Relaxed structures from a DFT study of these cases:
- a Ga dangling bond (backed by three N) with added SH near the interface of Al2SiO5 on GaN(0001)
- a Ga dangling bond (backed by three N) near the interface of Al2SiO5 on GaN(0001)

They can include metastable forms and reference structures, such as a clean host or a free molecule. Learned potentials proposed many of the starting structures, and made any amorphous part.

A periodic cell (Al30Ga75H4N75O76SSi15), relaxed in r2SCAN:
276
Lattice="11.4785 0 0 -0.4415 11.47 0 0.5053 -0.5656 23.5528" pbc="T T T"
N 3.579 0.918 0.019
N 10.274 7.838 0.049
N 7.23 8.608 0.022
N 0.985 10.124 0.044
N 0.46 1.662 0.06
N 2.69 3.954 0.065
N 8.065 5.546 0.069
N 9.372 10.868 0.074
Ga 8.443 0.705 0.514
Ga 5.373 1.495 0.484
Ga 3.627 7.526 0.518
Ga 5.836 9.824 0.548
Ga 7.552 3.737 0.562
Ga 4.502 4.508 0.556
Ga 1.399 5.282 0.595
Ga 9.872 5.993 0.582
Ga 6.688 6.828 0.603
Ga 0.575 8.318 0.644
Ga 2.812 10.545 0.58
Ga 2.238 2.187 0.676
Ga 10.69 3.004 0.654
Ga 8.928 9.071 0.706
Ga -0.338 11.374 0.711
N 8.46 0.675 2.489
N 5.386 1.441 2.469
N 7.584 3.734 2.52
N 4.502 4.488 2.534
N 3.607 7.552 2.519
N 5.836 9.873 2.52
N 2.751 10.61 2.546
N 2.286 2.183 2.604
N 10.685 2.972 2.595
N 1.417 5.283 2.557
N 9.82 6.027 2.551
N 6.714 6.805 2.567
N 0.554 8.321 2.58
N 8.94 9.091 2.628
N -0.354 11.37 2.63
Ga 6.7 0.178 3.161
Ga 3.635 0.915 3.188
Ga 0.524 1.692 3.242
Ga 8.902 2.461 3.164
Ga 5.818 3.22 3.158
Ga 2.741 3.99 3.178
Ga 11.138 4.76 3.204
Ga 8.038 5.521 3.164
Ga 4.936 6.279 3.152
Ga 1.877 7.048 3.215
Ga 10.266 7.804 3.215
Ga 7.147 8.587 3.19
Ga 4.069 9.329 3.165
Ga 0.998 10.104 3.221
Ga 9.344 10.886 3.219
N 6.706 0.175 5.123
N 8.917 2.457 5.122
N 5.822 3.218 5.119
N 2.735 3.979 5.143
N 8.039 5.514 5.124
N 4.935 6.28 5.117
N 7.147 8.587 5.147
N 4.06 9.339 5.136
N 3.621 0.919 5.153
N 0.533 1.686 5.189
N 11.141 4.747 5.151
N 1.865 7.049 5.165
N 10.262 7.817 5.169
N 0.983 10.111 5.171
N 9.358 10.884 5.168
Ga 6.698 6.788 5.742
Ga 11.574 -0.1 5.816
Ga 8.468 0.686 5.776
Ga 5.379 1.444 5.776
Ga 2.304 2.2 5.807
Ga 10.68 2.965 5.778
Ga 7.588 3.726 5.752
Ga 4.5 4.501 5.76
Ga 1.428 5.263 5.787
Ga 9.81 6.019 5.754
Ga 3.635 7.556 5.79
Ga 0.557 8.331 5.807
Ga 8.917 9.09 5.777
Ga 5.816 9.86 5.773
Ga 2.745 10.607 5.817
N 8.474 0.69 7.726
N 5.367 1.446 7.729
N 10.688 2.959 7.733
N 7.588 3.72 7.708
N 4.493 4.5 7.715
N 1.432 5.268 7.738
N 9.822 6.01 7.697
N 6.693 6.782 7.694
N 3.637 7.552 7.744
N 8.923 9.088 7.741
N 5.81 9.863 7.731
N 11.572 -0.106 7.783
N 2.296 2.194 7.782
N 0.572 8.348 7.762
N 2.732 10.599 7.79
Ga 6.704 0.184 8.347
Ga 11.153 4.74 8.344
Ga 8.036 5.52 8.285
Ga 10.283 7.795 8.303
Ga 7.13 8.564 8.315
Ga 3.624 0.906 8.412
Ga 0.515 1.683 8.399
Ga 8.925 2.469 8.372
Ga 5.81 3.236 8.352
Ga 2.746 3.995 8.39
Ga 4.939 6.266 8.391
Ga 1.88 7.05 8.401
Ga 4.06 9.318 8.428
Ga 9.345 10.891 8.374
Ga 0.976 10.119 8.487
N 8.053 5.532 10.214
N 10.306 7.772 10.231
N 6.695 0.21 10.279
N 8.936 2.488 10.34
N 5.803 3.25 10.3
N 11.174 4.733 10.299
N 4.944 6.242 10.349
N 1.884 7.052 10.343
N 7.12 8.551 10.265
N 9.297 10.899 10.346
N 3.616 0.891 10.389
N 0.488 1.673 10.366
N 2.736 3.994 10.359
N 4.067 9.29 10.387
N 0.955 10.148 10.524
Ga 8.894 9.046 10.74
Ga 7.581 3.786 10.849
Ga 9.816 5.994 10.794
Ga 5.381 1.457 10.923
Ga 2.272 2.194 10.887
Ga 6.714 6.764 10.897
Ga 5.834 9.872 10.916
Ga 8.419 0.717 10.975
Ga 10.693 2.993 10.989
Ga 4.494 4.494 11.048
Ga 1.435 5.288 10.979
Ga 0.566 8.306 11.011
Ga 11.46 -0.076 11.094
Ga 3.647 7.507 11.106
Ga 2.801 10.568 11.142
O 6.208 10.205 12.62
O 2.214 2.098 12.744
O 7.532 3.857 12.7
O 9.794 5.672 12.672
O 6.91 6.489 12.691
H 10.096 7.575 12.668
O 8.309 1.11 12.845
O 5.43 1.78 12.782
S 9.673 8.836 12.793
O 11.024 0.433 12.936
O 11.098 3.181 12.89
O 4.184 4.128 12.912
O 1.228 5.429 12.884
O 3.647 7.033 12.868
O 0.97 8.074 12.851
O 3.29 10.337 12.911
Al 7.061 2.281 13.399
Al 0.604 1.802 13.533
Al 11.153 4.855 13.503
Al 8.19 5.428 13.531
Al 3.846 2.204 13.604
Al 2.262 6.619 13.812
Al 9.451 0.315 13.992
Si 6.478 10.078 14.176
Al 6.375 7.057 14.323
Si 0.666 8.696 14.329
O 8.15 10.218 14.301
O 1.233 10.203 14.429
Si 2.816 10.754 14.39
Si 4.337 4.707 14.451
O 3.41 0.85 14.604
O 8.125 7.005 14.719
O 5.966 8.655 14.729
O 5.63 5.55 14.805
O 8.842 4.457 14.856
Al 8.93 8.577 14.998
O 6.337 -0.242 15.114
O 7.052 2.441 15.063
O 4.106 3.201 15.13
O 3.027 5.469 15.101
O 10.762 8.266 15.126
O 0.809 1.737 15.201
O 11.211 5.367 15.246
O 1.553 7.593 15.173
O 9.728 0.95 15.54
O 3.479 10.257 15.858
Si 9.803 4.866 16.024
Al 11.537 6.967 16.389
Al 1.009 0.815 16.59
Si 6.622 2.453 16.563
O 8.752 9.227 16.562
Al 5.575 -0.342 16.654
Al 3.567 2.444 16.782
O 5.256 1.547 16.85
O 10.174 3.497 16.887
O 0.693 10.559 16.91
O 1.82 3.529 16.971
Al 2.79 5.111 16.96
O 9.653 6.2 16.951
Al 9.495 1.644 17.069
O 6.607 3.91 17.206
O 2.647 0.984 17.303
O 1.412 6.188 17.373
Al 2.632 10.656 17.413
O 7.726 1.602 17.483
Al 0.298 3.311 17.742
O 4.021 3.935 17.744
O 3.837 6.656 17.712
O 6.668 6.795 17.729
O 11.244 8.093 17.743
O 6.523 10.149 17.75
O 11.305 1.458 17.898
Si 8.14 9.732 17.919
Si 0.392 9.478 18.112
Al 8.396 6.758 18.24
O 4.199 10.839 18.214
O 2.04 9.133 18.285
O 9.308 -0.266 18.366
Al 2.3 7.349 18.43
Si 5.279 6.926 18.527
Al 5.574 4.111 18.586
O 8.345 8.447 18.914
O 9.192 2.537 19.228
O 11.355 4.099 19.248
O 8.825 5.299 19.247
Al 5.426 10.087 19.214
Al 10.707 0.24 19.275
Al 7.555 1.719 19.349
O 4.956 8.329 19.3
O 11.267 10.333 19.3
O 6.228 2.837 19.623
Si 9.744 4.064 19.628
O 5.366 5.603 19.551
O 7.037 0.106 19.977
O 2.041 6.956 20.047
O 10.666 0.945 20.947
O 5.329 10.031 21.09
O 1.771 -0.37 21.337
O 7.722 2.016 21.288
O 1.429 2.55 21.274
O 10.056 3.766 21.26
O 2.314 4.722 21.282
O 9.373 7.305 21.288
O 6.342 7.5 21.343
O 8.028 9.879 21.343
O 4.622 2.647 21.385
O 0.234 6.002 21.447
O 0.224 8.643 21.445
O 2.916 9.02 21.368
Si 6.26 2.952 21.471
Al 0.44 4.216 21.472
O 6.716 4.495 21.487
Al 5.666 5.875 21.489
Si 2.42 6.349 21.478
O 4.046 6.671 21.493
Al 4.603 8.43 21.498
Si 6.732 10.809 21.477
Al 9.444 2.124 21.65
Al 7.92 8.153 21.654
Al 0.839 0.988 21.758
Al 3.05 3.206 21.767
Si 10.859 7.307 21.839
Si 1.514 9.581 21.82
H 4.03 0.346 22.551
H 8.52 4.983 22.601
H 9.876 10.231 22.607
N 7.167 -0.337 23.253
N 6.318 2.684 23.388
N 2.301 6.511 23.352
N 9.451 1.923 23.496
N 11.677 4.151 23.466
N 5.467 5.709 23.516
N 4.621 8.73 23.483

A periodic cell (Al30Ga75H4N75O76SSi15), relaxed in r2SCAN:
276
Lattice="11.4785 0 0 -0.4415 11.47 0 0.5053 -0.5656 23.5528" pbc="T T T"
N 3.591 0.939 0.031
N 0.47 1.684 0.062
N 2.708 3.975 0.083
N 8.088 5.575 0.065
N 10.302 7.869 0.07
N 1.011 10.148 0.053
N 9.392 10.9 0.065
Ga 8.46 0.747 0.471
Ga 5.386 1.515 0.494
Ga 7.575 3.762 0.536
Ga 3.649 7.545 0.528
Ga 5.879 9.83 0.51
Ga 10.689 3.021 0.644
Ga 4.521 4.535 0.575
Ga 1.433 5.31 0.632
Ga 9.884 6.029 0.607
Ga 6.717 6.883 0.567
Ga 2.838 10.567 0.591
Ga 2.249 2.205 0.685
Ga 0.602 8.345 0.665
Ga 8.912 9.097 0.664
Ga -0.324 11.394 0.71
N 8.48 0.706 2.465
N 5.405 1.462 2.476
N 7.606 3.757 2.506
N 3.63 7.572 2.532
N 5.861 9.891 2.505
N 2.306 2.204 2.613
N 10.699 2.995 2.591
N 4.524 4.511 2.551
N 1.442 5.305 2.584
N 9.839 6.053 2.566
N 6.737 6.829 2.553
N 0.578 8.343 2.597
N 8.957 9.115 2.608
N 2.776 10.63 2.556
N -0.332 11.391 2.632
Ga 6.723 0.194 3.143
Ga 3.658 0.935 3.193
Ga 0.54 1.716 3.236
Ga 8.918 2.483 3.156
Ga 5.845 3.24 3.156
Ga 2.766 4.009 3.189
Ga 11.155 4.782 3.206
Ga 8.052 5.545 3.158
Ga 4.966 6.304 3.152
Ga 1.903 7.072 3.229
Ga 10.281 7.836 3.21
Ga 7.169 8.608 3.177
Ga 4.101 9.35 3.162
Ga 1.022 10.127 3.224
Ga 9.358 10.908 3.199
N 6.728 0.188 5.115
N 8.937 2.478 5.117
N 5.847 3.233 5.123
N 8.059 5.532 5.127
N 4.963 6.299 5.124
N 7.172 8.603 5.145
N 4.09 9.357 5.14
N 3.649 0.936 5.16
N 0.557 1.712 5.185
N 2.76 3.999 5.153
N 11.161 4.769 5.156
N 1.889 7.07 5.18
N 10.284 7.838 5.168
N 1.013 10.127 5.175
N 9.379 10.904 5.159
Ga 6.724 6.808 5.747
Ga 0.124 -0.079 5.793
Ga 8.484 0.706 5.762
Ga 5.41 1.456 5.779
Ga 2.332 2.218 5.8
Ga 10.699 2.987 5.771
Ga 7.611 3.745 5.753
Ga 4.529 4.519 5.76
Ga 1.449 5.281 5.79
Ga 9.829 6.042 5.755
Ga 3.662 7.576 5.794
Ga 0.575 8.349 5.809
Ga 8.94 9.108 5.769
Ga 5.846 9.876 5.774
Ga 2.776 10.621 5.818
N 8.486 0.709 7.714
N 5.402 1.45 7.743
N 10.707 2.982 7.728
N 7.612 3.734 7.715
N 4.524 4.514 7.72
N 1.453 5.284 7.746
N 9.84 6.031 7.706
N 6.721 6.798 7.708
N 8.953 9.105 7.739
N 5.845 9.871 7.74
N 11.615 -0.083 7.757
N 2.335 2.21 7.774
N 3.663 7.569 7.753
N 0.588 8.358 7.771
N 2.77 10.608 7.796
Ga 11.17 4.762 8.348
Ga 8.061 5.529 8.297
Ga 10.3 7.811 8.318
Ga 7.165 8.578 8.325
Ga 9.383 10.923 8.316
Ga 6.733 0.183 8.37
Ga 3.654 0.917 8.414
Ga 0.549 1.711 8.366
Ga 8.948 2.479 8.366
Ga 5.835 3.244 8.355
Ga 2.774 4.012 8.382
Ga 4.962 6.28 8.394
Ga 1.905 7.067 8.402
Ga 4.099 9.329 8.442
Ga 1.007 10.131 8.47
N 8.074 5.523 10.232
N 6.729 0.188 10.327
N 0.533 1.72 10.323
N 8.961 2.485 10.342
N 5.822 3.248 10.31
N 11.184 4.763 10.307
N 1.902 7.072 10.347
N 10.308 7.794 10.273
N 7.183 8.559 10.288
N 9.361 10.954 10.258
N 3.647 0.898 10.401
N 2.765 4.014 10.351
N 4.963 6.254 10.358
N 4.12 9.294 10.409
N 0.991 10.151 10.505
Ga 8.958 9.121 10.693
Ga 9.826 6.022 10.832
Ga 5.413 1.457 10.936
Ga 2.305 2.218 10.879
Ga 7.602 3.767 10.857
Ga 6.74 6.766 10.889
Ga 11.529 -0.023 11.019
Ga 8.478 0.707 10.962
Ga 10.719 3.008 10.97
Ga 4.516 4.499 11.05
Ga 1.458 5.301 10.963
Ga 0.571 8.315 11.014
Ga 5.884 9.856 10.984
Ga 3.662 7.513 11.12
Ga 2.829 10.565 11.13
O 2.222 2.108 12.736
O 7.58 3.736 12.713
O 9.769 5.697 12.696
O 6.858 6.386 12.681
O 6.395 9.932 12.704
O 11.106 0.462 12.843
O 5.47 1.717 12.816
O 0.858 8.001 12.848
S 9.788 9.395 12.771
O 8.342 0.903 12.867
O 11.092 3.194 12.871
O 4.19 4.082 12.905
O 1.25 5.404 12.866
O 3.622 7.032 12.887
O 3.288 10.265 12.907
H 9.174 8.243 13.122
Al 7.137 2.142 13.424
Al 0.603 1.819 13.513
Al 11.16 4.87 13.453
Al 8.165 5.355 13.501
Al 3.852 2.14 13.592
Al 2.234 6.597 13.822
Al 9.508 -0.042 13.899
Al 6.295 6.957 14.304
Si 0.535 8.653 14.303
Si 6.424 9.862 14.296
Si 4.309 4.64 14.45
O 1.185 10.134 14.403
Si 2.771 10.683 14.371
O 3.36 0.783 14.567
O 8.068 6.972 14.671
O 8.056 9.903 14.71
O 5.623 5.438 14.819
O 5.763 8.49 14.814
O 8.76 4.442 14.871
O 6.271 -0.361 15.093
O 7.205 2.277 15.104
O 4.087 3.13 15.123
O 3.012 5.43 15.099
O 10.627 8.277 15.145
O 0.766 1.753 15.196
O 11.203 5.302 15.206
O 1.416 7.54 15.159
Al 8.829 8.394 15.336
O 9.81 0.655 15.44
O 3.428 10.211 15.85
Si 9.797 4.814 15.973
Al 11.518 6.905 16.42
Al 0.98 0.764 16.542
Al 5.515 -0.39 16.635
Si 6.685 2.38 16.58
O 5.303 1.491 16.842
Al 9.528 1.626 16.786
Al 3.561 2.417 16.785
O 10.149 3.396 16.767
O 9.698 6.133 16.921
O 0.671 10.516 16.888
O 1.815 3.494 16.984
Al 2.783 5.08 16.968
O 8.59 8.532 17.042
O 6.63 3.846 17.188
O 2.622 0.952 17.266
O 1.411 6.168 17.377
Al 2.596 10.624 17.398
O 7.859 1.581 17.504
Al 0.259 3.254 17.687
O 4.037 3.906 17.717
O 3.83 6.614 17.691
O 6.633 6.769 17.715
O 11.208 8.074 17.749
O 11.204 1.39 17.828
O 6.496 10.053 17.791
Si 0.397 9.444 18.113
Al 8.375 6.829 18.172
Si 8.029 9.559 18.181
O 4.164 10.818 18.197
O 2.036 9.093 18.252
Al 2.323 7.321 18.427
O 8.885 10.925 18.436
Si 5.256 6.905 18.53
Al 5.59 4.103 18.567
O 11.292 4.14 19.1
O 8.816 5.375 19.22
Al 5.363 10.071 19.234
Al 10.684 0.171 19.26
O 4.903 8.31 19.283
O 8.091 8.357 19.333
O 11.339 10.335 19.305
Al 7.555 1.74 19.373
O 9.145 2.611 19.448
O 5.345 5.584 19.546
O 6.212 2.831 19.611
Si 9.748 4.158 19.64
O 7.021 0.112 19.942
O 2.071 6.965 20.044
O 10.678 0.955 20.896
O 5.364 10.022 21.087
O 1.792 -0.336 21.349
O 7.67 1.974 21.332
O 1.418 2.582 21.304
O 10.138 3.876 21.268
O 2.339 4.728 21.307
O 9.442 7.285 21.297
O 6.335 7.507 21.335
Al 7.959 8.198 21.313
O 4.618 2.608 21.397
O 2.942 9.057 21.362
O 8.076 9.976 21.357
Al 9.441 2.196 21.524
Si 6.245 2.943 21.501
O 6.701 4.486 21.479
Al 5.665 5.884 21.503
O 0.349 6.052 21.501
Si 2.402 6.36 21.494
O 4.04 6.68 21.512
Al 4.617 8.429 21.529
O 0.254 8.676 21.455
Si 6.746 10.856 21.473
Al 0.479 4.248 21.594
Al 0.828 1.007 21.755
Al 3.062 3.209 21.788
Si 1.544 9.615 21.832
Si 10.908 7.337 21.871
H 4.04 0.371 22.564
H 8.572 5.03 22.597
H 9.891 10.261 22.598
N 7.168 -0.309 23.25
N 9.471 1.965 23.419
N 6.321 2.709 23.408
N 2.325 6.531 23.383
N 11.702 4.186 23.521
N 5.487 5.728 23.523
N 7.754 8.068 23.491
N 4.637 8.748 23.493

A periodic cell (Al30Ga75H4N75O76SSi15), relaxed in r2SCAN:
276
Lattice="11.4785 0 0 -0.4415 11.47 0 0.5053 -0.5656 23.5528" pbc="T T T"
N 3.582 0.88 0.02
N 7.218 8.578 0.04
N 0.974 10.101 0.037
N 0.477 1.635 0.054
N 2.708 3.924 0.054
N 8.07 5.523 0.078
N 10.268 7.825 0.052
N 9.362 10.847 0.061
Ga 8.437 0.696 0.49
Ga 5.375 1.464 0.501
Ga 7.559 3.702 0.546
Ga 3.635 7.466 0.543
Ga 10.691 2.975 0.643
Ga 4.523 4.459 0.55
Ga 1.423 5.254 0.608
Ga 9.875 5.974 0.594
Ga 6.691 6.792 0.616
Ga 0.577 8.292 0.649
Ga 5.826 9.794 0.571
Ga 2.808 10.507 0.58
Ga 2.249 2.162 0.675
Ga 8.921 9.055 0.711
Ga -0.346 11.354 0.705
N 8.468 0.661 2.475
N 5.395 1.421 2.481
N 7.595 3.715 2.514
N 4.517 4.465 2.534
N 3.623 7.519 2.532
N 5.843 9.849 2.532
N 2.761 10.586 2.542
N 2.298 2.166 2.601
N 10.694 2.954 2.588
N 1.435 5.261 2.563
N 9.83 6.012 2.556
N 6.723 6.782 2.573
N 0.566 8.3 2.582
N 8.945 9.074 2.629
N -0.347 11.354 2.622
Ga 6.714 0.158 3.161
Ga 3.644 0.895 3.184
Ga 0.534 1.677 3.235
Ga 8.912 2.445 3.161
Ga 5.835 3.204 3.163
Ga 2.76 3.971 3.183
Ga 11.151 4.743 3.199
Ga 8.049 5.5 3.168
Ga 4.953 6.252 3.168
Ga 1.892 7.025 3.221
Ga 10.275 7.789 3.217
Ga 7.155 8.563 3.197
Ga 4.078 9.303 3.17
Ga 1.006 10.09 3.213
Ga 9.35 10.873 3.21
N 6.727 0.159 5.123
N 3.638 0.91 5.143
N 8.933 2.451 5.123
N 5.842 3.217 5.126
N 2.756 3.974 5.147
N 11.158 4.744 5.146
N 8.055 5.506 5.127
N 4.96 6.269 5.13
N 4.08 9.322 5.137
N 0.55 1.681 5.181
N 1.892 7.036 5.167
N 10.279 7.808 5.167
N 7.162 8.568 5.15
N 1.002 10.108 5.157
N 9.375 10.873 5.157
Ga 11.59 -0.106 5.803
Ga 8.491 0.675 5.769
Ga 5.399 1.436 5.758
Ga 2.324 2.195 5.795
Ga 10.701 2.966 5.773
Ga 7.608 3.726 5.765
Ga 4.518 4.499 5.777
Ga 1.442 5.254 5.793
Ga 9.823 6.01 5.759
Ga 6.72 6.774 5.767
Ga 3.661 7.542 5.805
Ga 0.582 8.325 5.785
Ga 8.929 9.081 5.771
Ga 5.837 9.842 5.778
Ga 2.769 10.596 5.801
N 8.51 0.68 7.718
N 5.393 1.449 7.702
N 10.719 2.978 7.724
N 7.615 3.732 7.729
N 4.514 4.518 7.737
N 1.446 5.27 7.745
N 9.832 6.016 7.698
N 6.721 6.777 7.723
N 0.616 8.354 7.724
N 8.934 9.081 7.728
N 5.84 9.848 7.736
N 11.593 -0.103 7.769
N 2.324 2.202 7.765
N 3.678 7.544 7.762
N 2.772 10.599 7.765
Ga 6.727 0.182 8.311
Ga 8.962 2.466 8.342
Ga 5.824 3.234 8.335
Ga 8.067 5.535 8.345
Ga 10.32 7.807 8.266
Ga 3.651 0.909 8.381
Ga 0.543 1.695 8.373
Ga 2.764 4.002 8.394
Ga 11.158 4.765 8.371
Ga 4.983 6.275 8.45
Ga 1.909 7.055 8.387
Ga 7.156 8.552 8.353
Ga 4.086 9.318 8.434
Ga 1.017 10.125 8.445
Ga 9.373 10.864 8.363
N 6.719 0.216 10.231
N 10.387 7.823 10.151
N 3.646 0.905 10.341
N 0.526 1.699 10.334
N 8.985 2.472 10.303
N 5.804 3.247 10.279
N 11.168 4.786 10.321
N 8.072 5.535 10.294
N 1.924 7.066 10.326
N 7.143 8.539 10.315
N 2.755 4.011 10.375
N 5.006 6.264 10.441
N 4.093 9.298 10.4
N 9.341 10.863 10.353
N 1.023 10.179 10.458
Ga 7.602 3.728 10.773
Ga 8.941 9.025 10.794
Ga 8.454 0.696 10.897
Ga 5.399 1.449 10.889
Ga 2.311 2.197 10.871
Ga 9.821 6.094 10.949
Ga 0.608 8.343 10.943
Ga 5.862 9.884 10.905
Ga 11.529 -0.069 10.998
Ga 10.728 3.02 10.974
Ga 1.439 5.319 10.951
Ga 4.516 4.502 11.057
Ga 6.777 6.768 11.066
Ga 3.659 7.521 11.138
Ga 2.845 10.603 11.13
O 7.433 3.592 12.631
S 9.539 7.959 12.62
O 6.231 10.385 12.575
O 2.32 2.019 12.736
O 9.709 5.159 12.672
O 8.391 1.021 12.758
O 5.421 1.718 12.764
O 0.987 8.335 12.776
O 11.168 0.309 12.854
O 11.238 3.066 12.867
O 4.227 4.183 12.938
O 1.152 5.513 12.857
O 7.053 6.379 12.931
O 3.532 7.068 12.896
O 3.442 10.573 12.887
Al 7.062 2.03 13.39
Al 8.101 5.011 13.373
Al 0.703 1.688 13.504
Al 11.198 4.728 13.475
Al 3.91 2.275 13.601
H 8.659 7.8 13.641
Al 9.579 0.182 13.794
Al 2.136 6.684 13.819
Si 6.503 10.027 14.091
Si 0.601 8.962 14.227
O 8.205 10.141 14.159
O 1.465 10.307 14.434
Si 2.995 10.868 14.399
Si 4.32 4.825 14.476
O 5.862 8.609 14.457
Al 6.589 7.066 14.603
O 3.595 0.966 14.746
O 10.634 9.266 14.781
O 5.571 5.669 14.942
O 7.156 2.378 15.037
O 8.439 4.766 15.046
O 4.169 3.286 15.132
O 2.939 5.51 15.1
O 1.125 7.596 15.073
O 6.475 -0.351 15.167
O 9.802 1.042 15.228
O 0.913 1.736 15.169
O 11.061 5.33 15.185
O 8.147 7.579 15.295
Al 9.017 9.083 15.381
O 3.595 10.284 15.867
Si 9.66 4.93 16.008
Al 0.076 6.828 16.436
Si 6.741 2.392 16.55
Al 1.103 0.933 16.619
Al 9.56 1.728 16.722
Al 3.784 2.301 16.654
Al 5.197 11.018 16.689
O 5.411 1.443 16.85
O 10.055 3.507 16.778
O 8.943 10.08 16.779
O 0.783 10.667 16.869
O 1.634 3.611 16.985
Al 2.749 5.024 16.989
O 9.733 6.168 17.05
O 6.604 3.833 17.199
O 2.728 1.032 17.331
O 7.918 1.589 17.423
O 1.43 6.233 17.392
O 11.091 8.242 17.355
Al 2.628 10.657 17.388
Al 11.627 3.369 17.744
O 3.995 3.79 17.715
O 3.842 6.552 17.715
O 11.185 1.469 17.801
O 6.655 6.759 17.757
O 6.49 10.132 17.849
Si 0.32 9.518 17.94
Si 8.125 9.919 18.128
Al 8.374 6.753 18.247
O 1.942 9.086 18.208
O 4.156 10.771 18.231
Al 2.375 7.351 18.445
Al 5.562 3.964 18.591
Si 5.266 6.83 18.554
O 8.411 8.461 18.774
O 9.011 -0.136 18.958
O 11.12 10.334 19.121
O 11.245 4.168 19.222
Al 10.656 0.308 19.295
Al 7.675 1.5 19.345
O 8.749 5.33 19.297
O 4.891 8.245 19.295
Al 5.321 10.037 19.295
O 9.174 2.565 19.444
O 5.355 5.482 19.543
O 6.329 2.707 19.59
Si 9.677 4.114 19.72
O 6.753 0.072 20.046
O 2.046 6.915 20.033
O 10.732 0.964 20.962
O 5.257 9.912 21.161
O 1.775 -0.416 21.286
O 7.72 1.841 21.335
O 1.447 2.537 21.276
O 4.638 2.673 21.322
O 10.071 3.826 21.337
O 2.287 4.705 21.301
O 9.358 7.312 21.288
O 6.343 7.408 21.328
O 7.919 9.829 21.309
Si 6.3 2.858 21.413
O 0.184 8.649 21.424
O 2.88 8.903 21.4
Al 0.445 4.218 21.544
O 6.768 4.405 21.464
Al 5.685 5.774 21.487
O 0.249 6.013 21.465
Si 2.408 6.331 21.484
O 4.051 6.581 21.492
Si 6.632 10.767 21.508
Al 9.452 2.131 21.586
Al 4.582 8.325 21.558
Al 7.885 8.115 21.696
Al 0.882 0.967 21.755
Al 3.066 3.197 21.753
Si 10.844 7.306 21.846
Si 1.498 9.544 21.817
H 4.042 0.314 22.552
H 8.53 4.961 22.611
H 9.881 10.207 22.594
N 7.141 -0.391 23.279
N 6.323 2.634 23.378
N 2.307 6.485 23.365
N 9.463 1.907 23.464
N 11.694 4.136 23.497
N 5.483 5.658 23.509
N 4.613 8.667 23.514
